According to r²SCAN+rVV10, the reaction O-Sb(OEt)2* + Sb(SiMe3)3 → O-Sb(OEt)(Sb(SiMe3)2)* + SiMe3(OEt) (ligand swap with a co-reactant; following O-H* + Sb(OEt)3 → O-Sb(OEt)2* + EtOH; the grafted Sb is bonded to one O of the surface) on α-cristobalite SiO₂(101) terminated by 4.9 non-geminal single silanol groups per nm² (1.63 nm² cell) has a ΔZPE‡ (transition state minus adsorbed state) of -0.02 eV, a ΔE_ZPE of the TS with respect to the separated reactants of -0.02 eV, a change in the pre-reaction adsorption energy on including ZPE of 0.00 eV and a ΔZPE of reaction (separated reactants → separated products) of 0.02 eV.